In-Zn-O in the amorphous phase (In:Zn at. ratio 1:3), O atom (neighbours Zn at 1.95 Å (which has 4 O), Zn at 1.97 Å (4 O), Zn at 2.14 Å (4 O), In at 2.19 Å (5 O); 2.58 Å from the defect) at interstitial H (charge -1; as H on metal; nearest metals Zn at 1.7 Å, Zn at 1.8 Å, Zn at 2.4 Å, Zn at 3.0 Å and Zn at 3.3 Å) by HSE06 on r²SCAN geometries (remark: such values missed their lab check; a learned potential made the glass; it may ionize in a larger cell; usually not the lowest form at this charge) => quadrupole coupling C_Q of ¹⁷O 2.57 MHz, field-gradient asymmetry η 0.32
amorphous In-Ga-Zn oxide (In:Ga:Zn = 1:4:1), O atom (bonded to 3 Ga at 1.83 to 2.02 Å), defect-free, quenched sample 8 by HSE06 on r²SCAN geometries (remark: such values missed their lab check; a learned potential made the glass) => quadrupole coupling C_Q of ¹⁷O 5.04 MHz
In-Ga-O in the amorphous phase (In:Ga at. ratio 1:5), O atom (bonded to 1 In and 2 Ga; 3.04 Å from the defect) at an O vacancy (charge +2; the missing O was bonded to 3 Ga; nearest metals Ga at 1.8 Å, Ga at 2.0 Å, Ga at 2.3 Å, Ga at 2.5 Å and Ga at 3.2 Å) by LAK on r²SCAN geometries (remark: such values missed their lab check; a learned potential made the glass; includes a lasting rearrangement of the glass) => quadrupole coupling C_Q of ¹⁷O 3.34 MHz
amorphous indium gallium zinc oxide with an atomic ratio of In:Ga:Zn = 10:1:1, O atom (bonded to 3 In at 2.06 to 2.12 Å) (the higher in coupling of 2 such), defect-free quenched configuration #6 by HSE06 on r²SCAN geometries (remark: such values missed their lab check; a learned potential made the glass) => quadrupole coupling C_Q of ¹⁷O 5.06 MHz
amorphous Ga-Zn oxide (Ga:Zn = 1:1), O atom (bonded to 1 Ga and 3 Zn at 1.82 to 2.25 Å), defect-free, quenched sample 7 by DFT-r2SCAN (remark: such values missed their lab check; a learned potential made the glass) => quadrupole coupling C_Q of ¹⁷O -3.52 MHz, field-gradient asymmetry η 0.43
amorphous In-Ga-Zn oxide (In:Ga:Zn = 3:2:1), O atom (bonded to 2 In and 1 Ga; 3.00 Å from the defect) at an O vacancy holding one H (charge -1; as H on metal; the missing O was bonded to 2 In and 1 Ga; nearest metals In at 1.9 Å, In at 2.1 Å, Ga at 2.4 Å, Ga at 3.3 Å and Ga at 3.4 Å) by LAK on r²SCAN geometries (remark: such values missed their lab check; a learned potential made the glass; it may ionize in a larger cell; metals trap two of the electrons, and in HSE06 such forms are almost never as stable as charge +1) => quadrupole coupling C_Q of ¹⁷O 4.88 MHz
amorphous indium gallium zinc oxide with an atomic ratio of In:Ga:Zn = 1:3:6, O atom (bonded to 1 In, 1 Ga and 2 Zn; 3.20 Å from the defect) at interstitial H (charge -1; as H on metal; nearest metals Zn at 1.6 Å, In at 2.2 Å, Zn at 2.6 Å, Ga at 2.7 Å and Ga at 3.1 Å) by LAK on r²SCAN geometries (remark: such values missed their lab check; a learned potential made the glass; usually not the lowest form at this charge; includes a lasting rearrangement of the glass) => quadrupole coupling C_Q of ¹⁷O 3.24 MHz
amorphous Ga-Zn oxide (Ga:Zn = 1:5), O atom (bonded to 1 Ga and 3 Zn; 3.18 Å from the defect) at an O vacancy holding two H (charge +2; as one H on metal and a hydroxyl; the missing O was bonded to 2 Ga and 1 Zn; nearest metals Ga at 1.7 Å, Zn at 2.0 Å, Ga at 2.9 Å, Zn at 3.0 Å and Ga at 3.3 Å) by HSE06 on r²SCAN geometries (remark: such values missed their lab check; a learned potential made the glass) => quadrupole coupling C_Q of ¹⁷O 1.84 MHz
amorphous indium gallium zinc oxide with an atomic ratio of In:Ga:Zn = 2:3:1, O atom (bonded to 2 Ga and 1 Zn at 1.81 to 1.98 Å), defect-free quenched configuration #6 by HSE06 on r²SCAN geometries (remark: such values missed their lab check; a learned potential made the glass) => quadrupole coupling C_Q of ¹⁷O 4.68 MHz
amorphous indium gallium zinc oxide with an atomic ratio of In:Ga:Zn = 2:1:3, O atom (bonded to 2 In and 2 Zn at 2.00 to 2.18 Å), defect-free quenched configuration #6 by HSE06 on r²SCAN geometries (remark: such values missed their lab check; a learned potential made the glass) => quadrupole coupling C_Q of ¹⁷O 1.87 MHz
Ga-Zn-O in the amorphous phase (Ga:Zn at. ratio 5:1), O atom (neighbours Ga at 1.81 Å (which has 4 O), Ga at 1.93 Å (5 O), Zn at 1.97 Å (4 O); 2.85 Å from the defect) at an O vacancy (charge +2; the missing O was bonded to 2 Ga and 1 Zn; nearest metals Ga at 1.6 Å, Ga at 2.4 Å, Zn at 2.8 Å, Ga at 3.4 Å and Ga at 3.6 Å) by DFT-r2SCAN (remark: such values missed their lab check; a learned potential made the glass) => quadrupole coupling C_Q of ¹⁷O 6.43 MHz, field-gradient asymmetry η 0.08
Ga-Zn-O in the amorphous phase (Ga:Zn at. ratio 1:2), O atom (bonded to 1 Ga and 3 Zn; 4.00 Å from the defect) at interstitial H (charge +1; as a hydroxyl; nearest metals Zn at 2.3 Å, Zn at 2.4 Å, Ga at 2.5 Å, Zn at 2.5 Å and Zn at 2.5 Å) by DFT-r2SCAN (remark: such values missed their lab check; a learned potential made the glass) => quadrupole coupling C_Q of ¹⁷O -3.45 MHz, field-gradient asymmetry η 0.05
In-Zn-O in the amorphous phase (In:Zn at. ratio 2:1), O atom (bonded to 3 In; 2.77 Å from the defect) at an O vacancy (charge +2; the missing O was bonded to 3 In and 1 Zn; nearest metals In at 2.3 Å, In at 2.3 Å, In at 2.6 Å, Zn at 2.7 Å and In at 3.3 Å) by LAK on r²SCAN geometries (remark: such values missed their lab check; a learned potential made the glass; includes a lasting rearrangement of the glass) => quadrupole coupling C_Q of ¹⁷O 5.27 MHz
In-Zn-O in the amorphous phase (In:Zn at. ratio 1:5), O atom (bonded to 4 Zn; 2.53 Å from the defect) at an O vacancy (charge +2; the missing O was bonded to 1 In and 2 Zn; nearest metals In at 2.1 Å, Zn at 2.3 Å, Zn at 2.4 Å, Zn at 3.1 Å and Zn at 3.1 Å) by DFT-r2SCAN (remark: such values missed their lab check; a learned potential made the glass) => quadrupole coupling C_Q of ¹⁷O -1.69 MHz, field-gradient asymmetry η 0.47
In-Ga-O in the amorphous phase (In:Ga at. ratio 3:1), O atom (bonded to 3 In; to 4 In without the defect; 2.00 Å from the defect) at an O vacancy with one H 3.2 Å away (charge -1; as H on metal; the missing O was bonded to 4 In; the metals nearest to the vacant site are In at 1.8 Å, In at 1.8 Å, In at 2.4 Å, In at 3.8 Å and In at 3.8 Å) by DFT-r2SCAN (remark: such values missed their lab check; a learned potential made the glass; metals trap two of the electrons, and in HSE06 such forms are almost never as stable as charge +1) => quadrupole coupling C_Q of ¹⁷O 5.85 MHz, field-gradient asymmetry η 0.34
In-Ga-O in the amorphous phase (In:Ga at. ratio 1:2), O atom (bonded to 3 Ga; 3.33 Å from the defect) at an O vacancy (charge +2; the missing O was bonded to 1 In and 2 Ga; nearest metals Ga at 2.0 Å, Ga at 2.1 Å, In at 2.2 Å, Ga at 3.3 Å and Ga at 3.5 Å) by DFT-r2SCAN (remark: such values missed their lab check; a learned potential made the glass) => quadrupole coupling C_Q of ¹⁷O 6.02 MHz, field-gradient asymmetry η 0.29